DFT results

| Crystal | Space group | Functional | Result |
|---|---|---|---|
| 3R-tantalum disulfide | R3m, no. 160 | r2SCAN meta-GGA | difference in reflectivity between polarization directions at a wavelength of 633 nm 7 points |
| MgBeSn2P4 | I-4 | AMSET without the carriers' screening of phonons (r²SCAN's bands fitted to HSE06's, with spin-orbit coupling) | n-type PF_max at 600 K (AMSET, best axis) 53.7 μW/(cm K²); electrical conductivity σ calculated with AMSET for 10¹⁹ cm⁻³ electron doping at 600 K 92 S/cm; electron drift mobility μ computed using AMSET at a carrier density of 10¹⁹ cm⁻³ and 600 K 57 cm²/(V s) |